Computed values

| crystal | space group | system | functional | remark | result |
|---|---|---|---|---|---|
| InP(110) (clean surface) | - | surface P atom (bonded to 3 In, and to Zn of the adsorbate; 0.3 Å below the adsorbate-free surface's top heavy atom) beside the adsorbed product of the step ZnEt2 → ZnEt* + Et*, adsorbed at an areal density of 0.68/nm² | r2SCAN on r2SCAN+rVV10 geometries | the product may have lower forms | ground-state Bader charge of P -0.91 e; Bader charge of P with the core hole (hole charge included) -0.92 e |
| Si | - | manganese–gallium defect pair (Mn_i–Ga_Si), charge 0, spin 2, about Cs symmetry, nucleus: Mn with 9 Si at 2.45 to 2.80 Å and 1 Ga at 2.49 Å, part of the defect and with the most spin | PBEsol on HSE06 geometries | - | Voronoi spin population of the atom 3.168 electrons |
| cassiterite (SnO2) | - | bismuth at the tin position, charge 0, spin 1/2, about D2h symmetry, nucleus: Sn with 6 O at 2.06 to 2.07 Å, 5.73 Å from the atom with the most spin, mean of 8 alike | DD-PBE0 on HSE06 geometries | the isotropic part lacks core polarization | ¹¹⁹Sn isotropic hyperfine parameter -40.5 MHz; anisotropic part (A∥ − a)/2 of the ¹¹⁹Sn hyperfine interaction -0.30 MHz |
| m-phase Hf0.5Zr0.5O2 (P21/c), uncompensated V_O site fraction 3.12% | - | ε_xx = ε_yy = 0% referred to the polar phase's (111) plane, this phase's own lowest-energy orientation, one SQS realization, Hf16Zr16O62 | DFT (LDA) | not checked against measurements; the monoclinic phase is strongly distorted | second-longest pseudocubic lattice parameter 5.135 Å |
| adlayer of MeCp on Al-terminated D023-ZrAl3(110) | - | periodic surface cell of 2.45 square nanometres | rev-vdW-DF2 | - | work function at an adsorbate density of 2.9 nm⁻² 3.79 eV; layer-averaged Bader charge of the adsorbates at a surface density of 2.9 nm⁻² -0.80 e; work function at an adsorbate density of 4.1 nm⁻² 3.98 eV; layer-averaged Bader charge of the adsorbates at a surface density of 4.1 nm⁻² -0.73 e; work function at an adsorbate density of 4.5 nm⁻² 3.67 eV; layer-averaged Bader charge of the adsorbates at a surface density of 4.5 nm⁻² -0.79 e |
| crystalline InGaZnO4 (R3m) containing 4.9×10²⁰ cm⁻³ of substitutional Hf on 4% of the Zn positions | - | Ga and Zn ordered into separate layers, periodic impurities in the neutral charge state, lattice vectors from r2SCAN before doping, SOC off | LAK on r2SCAN geometries | not checked against measurements | Fermi level relative to the conduction band minimum of the undoped host at the same electron concentration with a jellium background 1.109 eV |
| amorphous Ga-Zn-O with Ga:Zn = 2:1 | - | O atom (neighbours Ga at 1.84 Å (which has 4 O), Ga at 1.87 Å (5 O), Zn at 2.08 Å (4 O), Zn at 2.17 Å (5 O); 2.47 Å from the defect) at an O vacancy (charge +2; the missing O was bonded to 3 Ga; nearest metals Ga at 2.4 Å, Ga at 2.5 Å, Ga at 2.6 Å, Ga at 2.8 Å and Zn at 3.0 Å), 1 eV line broadening, absolute energy scale set by the measured peak of ZnO | r2SCAN with a full core hole | such values missed their lab check; a learned potential made the glass; includes a lasting rearrangement of the glass | oxygen K-edge XAS onset (0.25 Mb cross-section threshold) 533.07 eV; normalized first moment of the O K-edge XAS spectrum over 528–548 eV 538.88 eV; position of the 1st of 2 absorption peaks at the O K edge 535.1 eV; hν at the 2nd of 2 O K-edge absorption maxima 537.3 eV |
| complex of Cr_Mo and a nearby H adatom in unsupported monolayer 2H-MoTe2 | - | - | rev-vdW-DF2 | the same atoms are lower as another defect; its spin or shape changed in this method; not checked against measurements | association energy (neutral pair from neutral constituents, positive means attraction) 0.40 eV |
| cubic Sc2O3 | Ia-3 | diffusion of scandium-site magnesium via scandium vacancies, path: the lowest for long-range travel, charge -4 | DFT-r2SCAN | the pair may not be bound; not checked against measurements | migration barrier 2.41 eV |
| wurtzite BeO | P63mc | fluorine–fluorine defect pair (F_O–F_O), charge 0, atom: F with 3 Be at 1.55 to 1.97 Å, part of the defect | HSE06 ΔSCF on r2SCAN geometries | such values missed their lab check, which had only other elements | F 1s binding energy minus that of fluorine substituting for oxygen in charge state +1 -1.67 eV |
| intermediate in the gas-phase ligand-exchange reaction Rh(CH3)3F3 + Al(CH3)3 → Rh(CH3)4F2 + Al(CH3)2F | - | doublet, whose only reacting bonds are the old Al-C and the new Al-F, off the path | ωB97X-D3(BJ) | - | separation of the aluminum and fluorine atoms between which the reaction forms a bond 1.69 Å; Al-F Mayer bond order (bond formed by the reaction) 0.92 |
| S diffusion along the Σ13 (431)[-111] symmetric tilt grain boundary in fcc Cu | - | - | RPBE | the same calculation in r2SCAN missed its lab check | energy difference between substitutional S and the most stable state of S there 0.00 eV; energy of the S–vacancy complex on Cu sites above the most stable S configuration there 0.13 eV; relative stability of the S interstitial/interstitialcy (energy above the lowest-energy S state there) 0.26 eV |